formula, space group, measured, functional, remark, computed band gap [eV]
Na6O(AsO4)Cl, F-43m, -, HSE06, -, 3.65
NaCuP2O7, Cc, -, HSE06, -, 2.19
Ag2HgCl4, I-4, -, HSE06, -, 2.06
Rb3Sr2PaSe6, C2/m, -, HSE06, -, 2.99
La2GaN3, C2/c, -, GW (G0W0@r2SCAN), -, 2.61
SnNS, P21/c, -, r2SCAN+rVV10, -, 1.64
PdZrTe3, P21/m, -, HSE06, -, 0.00
ordered In1.5Al0.5O3, R-3, -, GW (G0W0@r2SCAN), -, 3.81
PrAuGe, P63mc, -, HSE06, 4f levels left out, 0.00
CaBi3O7, Pnma, -, HSE06, -, 0.00
LiTlNd2Mo4O16, C2/c, -, r2SCAN, 4f levels left out, 3.06
C9H12F9OP, R3c, -, HSE06, -, 7.46
Cm(OH)3, P63/m, -, HSE06, -, 4.88
Bi2MoO6, Pbca, "Bi2MoO6 (aurivillius, Pca21): band gap 2.7 eV", HSE06, -, 0.99
TlAuThTe3, Cmcm, -, HSE06, -, 1.54
HgTiI3, P-6c2, -, HSE06, -, 1.06